First-principles data

Task: estimate the GGA-PBEsol result for tetragonal Al5As4Sb (I-4, No. 82).
Answer: heat of formation -0.4 eV/atom

Q: What does optB88-vdW give for orthorhombic TaAu2 (Immm, No. 71)?
A: The heat of formation is -0.1 eV/atom.

Q: What does r²SCAN give for ScZr4Tl5 (P4/mmm) (remark: doubtful: it includes the strain energy of another functional's geometry)?
A: The heat of formation is -0.2 eV/atom.

Task: estimate the DFT-LDA result for orthorhombic Hg6Se4TeS (C222, No. 21).
Answer: heat of formation -0.2 eV/atom

Q: What does PET-OMat-S (machine-learned potential) give for Ta4Re3 (I4/mmm)?
A: The heat of formation is -0.4 eV/atom.

Q: What does r²SCAN give for tetragonal Pb4SSe2Te (P4mm, No. 99)?
A: The heat of formation is -0.6 eV/atom.

Task: estimate the SevenNet-0 (machine-learned potential) result for tetragonal BaCu2AlS4 (I-42m, No. 121).
Answer: heat of formation -1.0 eV/atom

Task: estimate the GGA-PBEsol result for Ru5Ni2Si2Ge2 (P3m1).
Answer: heat of formation -0.2 eV/atom

Q: What does WC give for Na3SeO4F (I4/mcm) (remark: doubtful: it includes the strain energy of another functional's geometry)?
A: The heat of formation is -1.6 eV/atom.

Q: What does r²SCAN give for monoclinic Sc5In2N7 (C2/m, No. 12) (C2/m atomic arrangement with 38% mixed pairs)?
A: The heat of formation is -1.5 eV/atom.

Q: What does LAK give for monoclinic HfZr5N5 (C2/m, No. 12) (remark: doubtful: it includes the strain energy of another functional's geometry)?
A: The heat of formation is -1.7 eV/atom.

Task: estimate the GGA-PBEsol result for rhombohedral Y2Cu3Al (R-3m, No. 166).
Answer: heat of formation -0.3 eV/atom

Task: estimate the GGA-PBEsol result for CuCoRhF6 (P312).
Answer: heat of formation -1.4 eV/atom

Task: estimate the BEEF-vdW result for rhombohedral HfSb (R3m, No. 160) (remark: doubtful: it includes the strain energy of another functional's geometry).
Answer: heat of formation -0.3 eV/atom

Measurements on Na3P (Na3As type, P63/mmc) find a formation enthalpy of -32 kcal/mol.
Q: What does GGA-PBEsol give for cubic sodium phosphide (Pm-3m, No. 221)?
A: The heat of formation is -0.2 eV/atom.

Task: estimate the vdW-DF3-opt1 result for orthorhombic CaLaGaSn (Amm2, No. 38).
Answer: heat of formation -0.7 eV/atom